Computed values

crystal	case	method	remark	result
TiN(100) (clean surface)	Mo(CO)6 adsorbed on a full inhibitor layer of butylphosphonic acid (bound by BuPO3H2 → PC4H10O3* + ½ H2; 5.6 per nm²), less one molecule per cell,, A = 1.78 nm², P = 10 Pa	transition-state theory on r²SCAN+rVV10	not checked against measurements; its electronic state is in doubt; with estimated vibrations	log10 of the equilibrium fractional coverage by the intact molecule, ignoring reactions (250 °C) -7.8
pristine Cu(110)	tricarbonyl(trimethylenemethane)ruthenium adsorbed, A = 1.08 nm², P = 10 Pa	transition-state theory on optB88-vdW//r²SCAN+rVV10	not checked against measurements; the adsorbed molecule has a nearly broken bond	log10 of the equilibrium fractional coverage by the intact molecule, ignoring reactions (250 °C) 0.0
a-HfO2 surface covered with fluorine at 6.7 atoms/nm²	MoCl5 adsorbed on a full inhibitor layer of butanethiol (bound by BuSH + F* → C4H9S* + HF; 4.2 per nm²), A = 1.19 nm², P = 10 Pa	transition-state theory on optB88-vdW//r²SCAN+rVV10	not checked against measurements; one patch of a glass that a learned potential made; the slab has a lower form; with estimated vibrations	log10 of the equilibrium fractional coverage by the intact molecule, ignoring reactions (400 °C) -6.4
bare W(110)	TaCl5 adsorbed on a full inhibitor layer of butanethiol (bound by BuSH → C4H9S* + ½ H2; 6.1 per nm²), 1.48 nm² cell, gas at 10 Pa	transition-state theory on optB88-vdW//r²SCAN+rVV10	not checked against measurements; with estimated vibrations	log10 of the equilibrium fractional coverage by the intact molecule, ignoring reactions (400 °C) -7.8
pristine Ru(0001)	HfCl4 adsorbed on a full inhibitor layer of 1,3-diisopropylimidazol-2-ylidene (bound by IiPr → C9H15N2* + ½ H2; 1.9 per nm²), less one molecule per cell,, A = 1.57 nm², P = 10 Pa	transition-state theory on rev-vdW-DF2//r²SCAN+rVV10	not checked against measurements; with estimated vibrations	log10 of the equilibrium fractional coverage by the intact molecule, ignoring reactions (250 °C) 0.0
amorphous SiO2 film surface with an areal OH density of 4.1/nm²	RuO4 adsorbed on a full inhibitor layer of (dimethylamino)dimethyl(octyl)silane (bound by SiMe2(nOct)(NMe2) + H* → SiC10H23* + C2H7N; 2.8 per nm²), A = 1.45 nm², P = 10 Pa	transition-state theory on r²SCAN+rVV10	not checked against measurements; one patch of a glass that a learned potential made; the slab has a lower form; with estimated vibrations	log10 of the equilibrium fractional coverage by the intact molecule, ignoring reactions (250 °C) -5.9